Computed values

Eu₂O₂Se (P3̄m1) (-1% strain applied along the [112̄0] axis) was studied in HSE06 (remark: doubtful), where its computed band-gap energy equals 0.90 eV.
Within Stillinger-Weber (force field), HgZnSe2 (I-42d) is found to have a volume per atom of 25.3 Å3/atom.